First-principles data

4H-SiC (P63mc), C vacancy defect paired with Mg substituting for Si, 4H phase, q = 0, C and Si lattice sites with 4 C–Si distances of 1.88–1.90 Å and 4 Si–C distances of 1.88–1.89 Å, respectively
functional: r2SCAN
remark: such values missed their lab check; the frozen core may make Si's shifts 10 to 20% too large
initial-state EB(defective) − EB(pristine) for Si 2p, averaged over 3 atoms 2.4 Å from the defect center: 0.71 eV
initial-state EB(defective) − EB(pristine) for Si 2p, averaged over 2 atoms 3.2 Å from the defect center: -0.30 eV